NbZr₉ (P-6m2), at 10 GPa by DFT (r2SCAN) => computed E_gap 0.00 eV
rutile ZnF2 (P42/mnm), +1.5% uniaxial strain along [001] by DFT (PBE) => computed E_gap 3.47 eV; vs expt.: unstrained ZnF2 (P42/mnm): band gap = 7.0 eV